Formula; Symmetry; Method; Result
CuAsTe₂; R3̄m, rhombohedral; SevenNet-0 (machine-learned potential); "arithmetic mean of the Voigt and Reuss shear moduli 21.98 GPa; Hill-averaged Young's modulus 59.38 GPa; single-crystal elastic constant C11 92.55 GPa; single-crystal elastic constant C12 46.64 GPa; single-crystal elastic constant C13 56.39 GPa; single-crystal elastic constant C33 93.52 GPa"
Zr₈CN₇; C2/m, monoclinic; DFT (PBE); "average DOS within approximately ±0.4 eV of the Fermi level 0.314 states/eV per atom; arithmetic mean of the Voigt and Reuss shear moduli 154.4 GPa; Hill-averaged Young's modulus 382.9 GPa"